Computed values

Compound, Symmetry, System, Method, Remark, Result
Ca3Pd2Ag, P4/mmm, "(110) surface, 7.5 Å film", DFT (r2SCAN), -, work function 3.07 eV
GeSi5C5Sn, P2, "neutral V_Si defect (site 2 of 3), relative to the pure elements, supercell of 24 atoms", DFT-LDA, doubtful: it includes the strain energy of another functional's geometry, formation energy 2.41 eV